## Pca2_1 HfO2 (001) slab in vacuum (6 cation layers), polar c axis, 1 O²⁻ moved from the negative face to the positive face per 1×2 surface supercell of 52 Å²
r²SCAN+rVV10 results
remark: not checked against measurements
average M–O_2c bond length on the positive polar face: 1.98 Å
average Bader charge of 2-fold coordinated O on the positive polar surface: -1.26 e
average M–O_4c bond length on the positive polar face: 2.23 Å
average Bader charge of 4-fold coordinated O on the positive polar surface: -1.37 e

## a free-standing (010) film of 6 cation layers cut from antipolar orthorhombic (Pbca) Hf0.5Zr0.5O2, indexed on a 10.0 × 5.2 × 5.1 Å cell, Hf and Zr in alternate planes, at -1.5% biaxial strain, bare
r²SCAN+rVV10 results
remark: not checked against measurements
mean d(M–O_2c) on the higher-E_vac face: 1.99 Å
⟨q_Bader⟩ of O bound to 2 cations at the higher-E_vac surface: -1.24 e
mean d(M–O_3c) on the higher-E_vac face: 2.14 Å
⟨q_Bader⟩ of O bound to 3 cations at the higher-E_vac surface: -1.34 e

## a free-standing (100) film of 8 cation layers cut from tetragonal (P42/nmc) ZrO2, indexed on a 3.6 × 3.6 × 5.2 Å cell, 1×2 cell, bare
r²SCAN+rVV10 results
remark: not checked against measurements; it may have no barrier to the lower form; only metastable
mean cation–O bond length for 2-coordinate O on the lower-vacuum-level side: 2.04 Å
mean Bader charge on O atoms coordinated by 2 cations on the lower-vacuum-level face: -1.25 e
mean cation–O bond length for 3-coordinate O on the lower-vacuum-level side: 2.16 Å
mean Bader charge on O atoms coordinated by 3 cations on the lower-vacuum-level face: -1.32 e